Simulation summary

DFT-LDA run on ordered Mg₀.₄Zn₀.₆Te (space group Cm, monoclinic), point defect In_Zn (site 3 of 3), 1 in 9 (remark: doubtful: it includes the strain energy of another functional's geometry) finished: substitution energy E_sub = 0.91 eV
DFT-LDA run on Ca1 Sn1(010) (space group Cmcm, orthorhombic), 22.9 Å film finished: WF = 2.77 eV
GGA-PBEsol run on In1 Se2 Ta1(11-20) (space group P-6m2, hexagonal), 5.1 Å film finished: surface energy = 0.99 J m-2
GGA-PBE run on Al5 In1 N6(10-10) (space group P31m, trigonal), 9.6 Å film finished: mean distance to the closest neighbouring atom = 1.875 Å, geometric slab thickness excluding atomic radii = 8.485 Å, minimum interatomic distance = 1.790 Å